Within DFT (r2SCAN), Ni3Sb on CdSe(000-1) is found to have an interfacial energy of 0.31 J/m².
AlN(0001) contacted by W2B was studied in DFT (r2SCAN), where its interfacial energy equals 3.17 J/m².
Within DFT (r2SCAN), Ge(110) contacted by Ga is found to have an interfacial energy of 0.57 J/m².
Within DFT (r2SCAN), Cu2Sb on GaN(0001) is found to have an interfacial energy of 1.37 J/m².
GaP(001) contacted by Pd3B was studied in DFT (r2SCAN), where its interfacial energy equals 0.48 J/m².
Within DFT (r2SCAN), Si(110) contacted by CuGa2 is found to have an interfacial energy of 0.78 J/m².
Tm on GaSb(110) was studied in DFT (r2SCAN), where its interfacial energy equals -2.38 J/m².
Within DFT (r2SCAN), InAlP2(110) contacted by WSi2 is found to have an interfacial energy of 2.02 J/m².
InAs(110) contacted by Pd2Si was studied in DFT (r2SCAN), where its interfacial energy equals 0.72 J/m².
Nb3Rh on BP(001) was studied in DFT (r2SCAN), where its interfacial energy equals 1.15 J/m².
Within DFT (r2SCAN), diamond(001) contacted by TiNi2Ga is found to have an interfacial energy of 4.08 J/m².
Within DFT (r2SCAN), ZnO(0001) contacted by PtGe is found to have an interfacial energy of 1.21 J/m².